{"formula": "amorphous gallium-zinc oxide (2:1 Ga:Zn)", "case": "Ga atom (bonded to 4 O at 1.83 to 1.90 Å), quenched sample no. 4, free of defects", "xc": "r2SCAN meta-GGA", "remark": "such values missed their lab check; a learned potential made the glass", "⁷¹Ga NMR quadrupolar coupling parameter C_Q [MHz]": 19.2, "ηQ": 0.34}
{"formula": "Mo", "sg": "Im-3m, cubic", "case": "Y diffusion by exchange with a vacancy, substituting for Mo, as a complex with a vacant Mo site", "xc": "r2SCAN meta-GGA", "Bader charge of Y in the lowest-energy configuration [e]": 1.32, "m_Y, lowest-energy state [μ_B]": 0, "relaxation volume in the lowest-energy state [Å^3]": 2.1, "closest Y-Mo contact in the lowest-energy structure [angstrom]": 2.77}
{"formula": "otherwise clean GaP(110)", "case": "reaction H* + H* → H2(g) (recombinative desorption) at two bonded surface atoms (Ga-H and P-H), 1.25 nm² cell", "xc": "RPBE//r²SCAN+rVV10", "remark": "not checked against measurements", "reaction energy to the separated products [eV]": 0.18}
{"formula": "TiSi2", "sg": "Cmcm, orthorhombic", "case": "Rh at the Ti position, chemical potentials bounded by the elemental phases or spontaneous vacancy formation, competing compounds not considered", "xc": "optB86b-vdW on r²SCAN geometries", "remark": "not checked against measurements", "defect formation energy of dissolved Rh, Ti-rich chemical potentials, bulk Rh reference [eV]": 1.86, "defect formation energy of dissolved Rh, Si-rich chemical potentials, bulk Rh reference [eV]": 0.16}
{"formula": "InGaZnO4", "case": "recoiling O atom, layered, Ga/Zn-ordered structure, axes b < a < c, bonded to 1 Ga and 3 In, 182-atom cell at 0 K, kicked along [1 -0.25 -0.31], 65° from pointing at a bonded neighbour, on a line that passes 0.7 Å from the O atom 4.5 Å ahead, one trajectory after a recoil of 13.1 eV", "xc": "r²SCAN molecular dynamics", "remark": "may be off, as a trajectory didn't conserve energy well", "PKA displacement at t = 2.68 fs [angstrom]": 0.34, "PKA displacement at t = 4.48 fs [angstrom]": 0.55, "PKA displacement at t = 6.29 fs [angstrom]": 0.77, "PKA displacement at t = 8.14 fs [angstrom]": 0.98, "PKA displacement at t = 13.02 fs [angstrom]": 1.51, "PKA displacement at t = 18.48 fs [angstrom]": 2.00}
{"formula": "substitutional As at the Si dangling-bond position (2 Si + 1 O back bonds) near Al2O3/Si(001)", "case": "bottom interface Si(001)/Al2O3, no. 2, 0.6 Å on the Si side", "xc": "r2SCAN meta-GGA", "remark": "one site in one model; the same calculation in HSE06 missed its lab check", "Fermi energy relative to the Si VBM at which charge states -1 and -2 are equally stable [eV]": 0.72}
{"formula": "reaction Ni(CH2CHCH2)(Cp)* + O* → Ni(Cp)* + CH2CHCH2O* on Ni(111)", "xc": "rev-vdW-DF2", "remark": "this method puts whole depositions too far uphill", "surface reaction energy ΔE, each adsorbate in its own cell [eV]": -0.84}
{"formula": "pristine Ir(111)", "case": "Cl atom (in Cl3Mo; bonded to Mo) of the adsorbed product of the step MoCl4* → MoCl3* + Cl* (earlier: MoCl5 dissociates at its bond to Cl), coverage 0.98 × 10¹⁴ cm⁻²", "xc": "r²SCAN ΔSCF on r²SCAN+rVV10 geometries", "remark": "not checked against measurements; the product may have lower forms", "Cl 2p3/2 BE shift, initial-state part (adsorbate-free surface WF added, reference: Cl bonded to H in gas-phase HCl) [eV]": -0.59}